First-principles data

The (110) surface of ScV2 [I4/mmm] (4.5 Å film) was studied in HSE06, where its density of states within about 0.2 eV of the Fermi level equals 1.162 states/eV per atom.

Within HSE12, a (10-10)-oriented surface of Mg2Ge [P-62m, #189] (6.2 Å thick) (remark: doubtful) is found to have a density of states within about 0.2 eV of the Fermi level of 0.436 states/eV per atom.

Within r²SCAN, the (100) surface of MnFeAl [P4/nmm] (5.6 Å film) is found to have a density of states within about 0.2 eV of the Fermi level of 0.466 states/eV per atom, a spin polarisation near the Fermi level of -23.38 % and a largest spin moment on one atom of 4.076 μB.

Within r²SCAN, the (11-20) surface of La6RhCo2 [P-31m] (7.0 Å film) is found to have a density of states within about 0.2 eV of the Fermi level of 1.095 states/eV per atom.

A (100)-oriented surface of Pb2U [Cmmm, #65] (4.5 Å thick) was studied in LDA, where its density of states within about 0.2 eV of the Fermi level equals 1.863 states/eV per atom, its spin polarisation near the Fermi level equals 23.10 % and its largest spin moment on one atom equals 1.292 μB.

A (101)-oriented surface of Mg4Ca3 [I4/mmm, #139] (7.4 Å thick) was studied in WC, where its density of states within about 0.2 eV of the Fermi level equals 0.900 states/eV per atom.

A (10-10)-oriented surface of GaMg2 [P-62m, #189] (20.1 Å thick) was studied in v2-sregTM, where its density of states within about 0.2 eV of the Fermi level equals 0.318 states/eV per atom.

A (100)-oriented surface of SnTe3 [P4/nmm, #129] (6.6 Å thick) was studied in PBEsol+D3, where its density of states within about 0.2 eV of the Fermi level equals 0.357 states/eV per atom.

Within PBEsol, a (11-20)-oriented surface of GaZnTa4C2 [P-6m2, #187] (7.7 Å thick) is found to have a density of states within about 0.2 eV of the Fermi level of 0.537 states/eV per atom.

Within HSE06, TiAuAl [P63/mmc] is found to have a density of states within about 0.2 eV of the Fermi level of 0.567 states/eV per atom.

A (100)-oriented surface of Al2ZrSi [I4/mmm, #139] (9.6 Å thick) was studied in r²SCAN, where its density of states within about 0.2 eV of the Fermi level equals 0.354 states/eV per atom.

Within LDA, a (11-20)-oriented surface of InCuSc [P63/mmc, #194] (4.5 Å thick) is found to have a density of states within about 0.2 eV of the Fermi level of 1.216 states/eV per atom.

Within OFR2, the (110) surface of HfPdCu [P4/mmm] (9.5 Å film) is found to have a density of states within about 0.2 eV of the Fermi level of 0.534 states/eV per atom.

Within WC, a (110)-oriented surface of InRh8 [I4/mmm, #139] (11.5 Å thick) is found to have a density of states within about 0.2 eV of the Fermi level of 1.669 states/eV per atom.

The (110) surface of Rh4Pt5Zn [P4/mmm] (3.9 Å film) was studied in TM, where its density of states within about 0.2 eV of the Fermi level equals 1.658 states/eV per atom.

Within r2SCAN+SOC, a (001)-oriented surface of RhMoTi3 [Cmcm, #63] (4.4 Å thick) is found to have a density of states within about 0.2 eV of the Fermi level of 0.859 states/eV per atom.